{"formula": "Ti₄C₃As", "sg": "R-3m, no. 166", "xc": "PET-OMAD-S (machine-learned potential)", "ΔE_f [eV/atom]": -0.94}
{"formula": "Sr4Ga3Si", "sg": "Pmm2", "xc": "AM05", "remark": "doubtful: it includes the strain energy of another functional's geometry", "ΔE_f [eV/atom]": -0.40}
{"formula": "PtNi₃", "sg": "I4/mmm, no. 139", "xc": "r2SCAN+rVV10", "ΔE_f [eV/atom]": -0.09}
{"formula": "Zr3S3Se2Te", "sg": "P3m1", "xc": "TM", "remark": "doubtful: it includes the strain energy of another functional's geometry", "ΔE_f [eV/atom]": -1.45}
{"formula": "CrN", "sg": "P6₃/mmc, no. 194", "xc": "DFT-LDA", "remark": "doubtful: it includes the strain energy of another functional's geometry", "ΔE_f [eV/atom]": -0.96, "experiment": "CrN (Fm-3m): formation enthalpy = -29.8 kcal/mol (298 K)"}
{"formula": "Hf4IrRh3As4", "sg": "P-43m", "xc": "vdW-DF-cx", "remark": "doubtful: it includes the strain energy of another functional's geometry", "ΔE_f [eV/atom]": -0.89}
{"formula": "SrScSb", "sg": "I4/mmm", "xc": "SevenNet-l3i5 (machine-learned potential)", "ΔE_f [eV/atom]": -0.82}
{"formula": "V₅S₆", "sg": "P-31c, no. 163", "xc": "DFT (PBEsol)", "ΔE_f [eV/atom]": -1.07}
{"formula": "Tl₂MnSiSe₄", "sg": "I-42m, no. 121", "xc": "r2SCAN meta-GGA", "ΔE_f [eV/atom]": -0.66}
{"formula": "Ta8GaP3", "sg": "P422", "xc": "SevenNet-l3i5 (machine-learned potential)", "ΔE_f [eV/atom]": -0.59}
{"formula": "Ba6SSe3Te2", "sg": "C2/m", "xc": "HSE06 hybrid DFT", "ΔE_f [eV/atom]": -2.19}
{"formula": "In4Al2Sb3As3", "sg": "P3m1", "xc": "PET-MAD-S 1.6 (machine-learned potential)", "ΔE_f [eV/atom]": -0.31}
{"formula": "Pb₄Zn₃Te₇", "sg": "R3m, no. 160", "xc": "PET-OMat-S (machine-learned potential)", "ΔE_f [eV/atom]": -0.29}
{"formula": "Ti₃NbSe₈", "sg": "P-6m2, no. 187", "xc": "r2SCAN meta-GGA", "remark": "doubtful: it includes the strain energy of another functional's geometry", "ΔE_f [eV/atom]": -1.12}
{"formula": "Sc₂InSe", "sg": "R3m, no. 160", "xc": "DFT (PBEsol)", "ΔE_f [eV/atom]": -1.01}
{"formula": "LiH₂OCl", "sg": "Pmma, no. 51", "xc": "HSE06 hybrid DFT", "ΔE_f [eV/atom]": -1.43, "experiment": "LiH2OCl (phase not stated): formation enthalpy = -170.31 kcal/mol (298 K)"}